Calculated properties

A P_Si center in sinoite (disilicon dinitride oxide) (q = +1, point group C1) was studied in PBEsol at r2SCAN's lattice, where its P-O bond distance at the defect site equals 1.569 Å.